When the reaction [C4H12NSi]* + Ru(dmbd)(CO)3 → [C4H12NSi]Ru(dmbd)(CO)2* + CO (Ru(dmbd)(CO)3 = tricarbonyl(2,3-dimethylbutadiene)ruthenium) at a full inhibitor layer of bis(dimethylamino)dimethylsilane (bound by SiMe2(NMe2)2 + H* → SiC4H12N* + C2H7N; 2.1 per nm²) on amorphous SiO2 with 4.1 OH per nm² (1.45 nm² cell, gas at 10 Pa) is calculated with transition-state theory on ωB97M-V//r²SCAN+rVV10 (remark: not checked against measurements; an unconfirmed saddle; one patch of a glass that a learned potential made; the slab has a lower form; with estimated vibrations), the Arrhenius activation energy of the surface reaction starting from the adsorbed state at 250 °C is 1.90 eV, the log10 of the surface reaction rate constant relative to the adsorbed state, k in s⁻¹, T = 250 °C is -7.3, the log10 k$_r$ (reverse reaction, k$_r$ in s⁻¹) at 250 °C is 4.5 and the log10 of the reactive uptake coefficient at 250 °C is -19.0.

When the reaction Hacac → acac* + H* (by O-H scission; Hacac = acetylacetone (enol)) on clean Cu(111) surface (0.88 nm² surface unit cell, gas-phase pressure of 10 Pa) is calculated with transition-state theory on r²SCAN+rVV10 (remark: this method missed its lab check on sticking probabilities), the Arrhenius activation energy of the surface reaction starting from the adsorbed state at 250 °C is 0.82 eV, the log₁₀ of the Arrhenius prefactor for the surface reaction starting from the adsorbed state, in s⁻¹, at 250 °C is 12.7, the log10 of the surface reaction rate constant relative to the adsorbed state, k in s⁻¹, T = 250 °C is 4.8, the log10 k$_r$ (reverse reaction, k$_r$ in s⁻¹) at 250 °C is 2.6 and the log10 of the reactive uptake coefficient at 250 °C is -4.7.

When the reaction O-H* + MoOCl4 → O-MoOCl3* + HCl on amorphous Ta$_2$O$_5$ film surface with an areal OH density of 4.7/nm² (1.27 nm² surface unit cell, gas-phase pressure of 10 Pa) is calculated with transition-state theory on optB88-vdW//r²SCAN+rVV10 (remark: r2SCAN+rVV10 missed its lab check on sticking probabilities; a lower path may exist; a proton moves first, over the path's highest saddle; includes a surface proton's move; one patch of a glass that a learned potential made; other bonds change too; the slab has a lower form), the Arrhenius activation energy of the surface reaction starting from the adsorbed state at 250 °C is 0.21 eV and the log10 of the surface reaction rate constant relative to the adsorbed state, k in s⁻¹, T = 250 °C is 10.6.

When the reaction C6H6 → C6H5* + H* (by C-H scission) on clean Ru(0001) surface (1.01 nm² surface unit cell, gas-phase pressure of 10 Pa) is calculated with transition-state theory on r²SCAN+rVV10 (remark: this method missed its lab check on sticking probabilities), the Arrhenius activation energy of the surface reaction starting from the adsorbed state at 250 °C is 0.75 eV, the log₁₀ of the Arrhenius prefactor for the surface reaction starting from the adsorbed state, in s⁻¹, at 250 °C is 13.0, the log10 of the surface reaction rate constant relative to the adsorbed state, k in s⁻¹, T = 250 °C is 5.8, the log10 k$_r$ (reverse reaction, k$_r$ in s⁻¹) at 250 °C is 8.0 and the log10 of the reactive uptake coefficient at 250 °C is 0.0.

When the reaction O-H* + SiMe3(NEt2) → O-SiMe3* + HNEt2 (SiMe3(NEt2) = (diethylamino)trimethylsilane) on amorphous Al2O3 with 7.2 OH per nm² (1.11 nm² cell, gas at 10 Pa) is calculated with transition-state theory on r²SCAN+rVV10 (remark: this method missed its lab check on sticking probabilities; one patch of a glass that a learned potential made; the slab has a lower form), the Arrhenius activation energy of the surface reaction starting from the adsorbed state at 250 °C is 0.96 eV, the log₁₀ of the Arrhenius prefactor for the surface reaction starting from the adsorbed state, in s⁻¹, at 250 °C is 11.1, the log10 of the surface reaction rate constant relative to the adsorbed state, k in s⁻¹, T = 250 °C is 1.8, the log10 k$_r$ (reverse reaction, k$_r$ in s⁻¹) at 250 °C is -2.4 and the log10 of the reactive uptake coefficient at 250 °C is -7.4.

We ran transition-state theory on optB88-vdW//r²SCAN+rVV10 on the reaction Mo(cht)(CO)3 → C10H7MoO3* + H* (by C-H scission; Mo(cht)(CO)3 = tricarbonyl(cycloheptatriene)molybdenum) on clean W(110) surface (1.13 nm² surface unit cell, gas-phase pressure of 10 Pa) (remark: r2SCAN+rVV10 missed its lab check on sticking probabilities; the adsorbed molecule has a nearly broken bond) and found that its Arrhenius activation energy of the surface reaction starting from the adsorbed state at 250 °C is 0.48 eV and its log10 of the surface reaction rate constant relative to the adsorbed state, k in s⁻¹, T = 250 °C is 8.3.

When the reaction Mo(cht)(CO)3 → Mo(cht)(CO)2* + CO (Mo(cht)(CO)3 = tricarbonyl(cycloheptatriene)molybdenum) on AlN(0001) slab in which three of every four top aluminum atoms carry NH$_2$ and the fourth carries NH$_3$ (1.00 nm² surface unit cell, gas-phase pressure of 10 Pa) is calculated with transition-state theory on HSE06-D3(BJ)//r²SCAN+rVV10 (remark: r2SCAN+rVV10 missed its lab check on sticking probabilities; the polar slab has an unscreened field), the Arrhenius activation energy of the surface reaction starting from the adsorbed state at 250 °C is 1.73 eV, the log10 of the surface reaction rate constant relative to the adsorbed state, k in s⁻¹, T = 250 °C is -3.9, the log10 k$_r$ (reverse reaction, k$_r$ in s⁻¹) at 250 °C is 6.1 and the log10 of the reactive uptake coefficient at 250 °C is -15.6.

When the reaction OH* + aniline → NHPh* + H2O on (0001) surface of β-Si$_3$N$_4$ with 6.0 OH and 6.0 NH groups per square nanometre (1.50 nm² surface unit cell, gas-phase pressure of 10 Pa) is calculated with transition-state theory on rev-vdW-DF2//r²SCAN+rVV10 (remark: this method missed its lab check on sticking probabilities; the slab has a lower form), the Arrhenius activation energy of the surface reaction starting from the adsorbed state at 250 °C is 2.42 eV, the log10 of the surface reaction rate constant relative to the adsorbed state, k in s⁻¹, T = 250 °C is -11.6, the log10 k$_r$ (reverse reaction, k$_r$ in s⁻¹) at 250 °C is -1.6 and the log10 of the reactive uptake coefficient at 250 °C is -23.1.